Co3PtNi3 [P63/m], (0001) surface, 6.1 Å film | HSEsol | E_vac − E_F 4.56 eV
WMo2Cr(110) slab [P4mm], film 4.3 angstroms in thickness | r²SCAN | E_vac − E_F 4.54 eV
Nb4Au(001) slab [C2/m], film 16.2 angstroms in thickness | LDA | E_vac − E_F 3.63 eV
Sr2Pd2Bi3, (100) film, about 11 Å thick (on the ordered crystal's own axes) | HSE06 (remark: doubtful) | E_vac − E_F 3.06 eV
Ru2NiAl3(101) slab [P4/mmm], film 8.4 angstroms in thickness | r2SCAN+rVV10 | E_vac − E_F 4.03 eV
PtAg(10-10) slab [P-3m1], film 9.6 angstroms in thickness | N12 (remark: doubtful: the cells may differ in a second way, such as a distortion that only some of them made, so their differences needn't come from the stated change) | E_vac − E_F 4.66 eV
CaMgLa2(110) slab [P4mm], film 13.0 angstroms in thickness | BEEF-vdW | E_vac − E_F 3.05 eV
ordered Ta0.5Nb0.5NiAl2(010) slab [Cm], film 9.4 angstroms in thickness | BEEF-vdW | E_vac − E_F 4.44 eV
MgY8S4(101) slab [I4/m], film 11.0 angstroms in thickness | LDA | E_vac − E_F 2.56 eV
AuAl(100) slab [Pnma], film 12.4 angstroms in thickness | r²SCAN | E_vac − E_F 4.41 eV
RhPdNiAl(110) slab [F-43m], film 8.4 angstroms in thickness | r²SCAN (remark: doubtful) | E_vac − E_F 4.66 eV
Nb5S2(110) slab [I4/mmm], film 11.8 angstroms in thickness | BLYP | E_vac − E_F 3.56 eV
Co5Te6(10-11) slab [R-3], film 5.4 angstroms in thickness | r²SCAN | E_vac − E_F 4.59 eV
Cu6Zn5Ge(001) slab [P2/m], film 6.4 angstroms in thickness | vdW-DF3-opt1 | E_vac − E_F 4.94 eV
Sr4RhAg2(110) slab [C2/m], film 8.8 angstroms in thickness | HSE06 | E_vac − E_F 2.40 eV
CaPd2InGa, slab cut parallel to the (100) plane, with a thickness of about 9 Å, orientation given in the ordered crystal's own axes | HSE12 | E_vac − E_F 3.79 eV